First-principles data

Ca6CuPdGa6Sn4 (space group P-62m) | optB88-vdW (remark: doubtful: it includes the strain energy of another functional's geometry) | energy of mixing from Ca3PdGa3Sn2 and Ca3CuGa3Sn2 in the P-62m structure: -3.169 meV/atom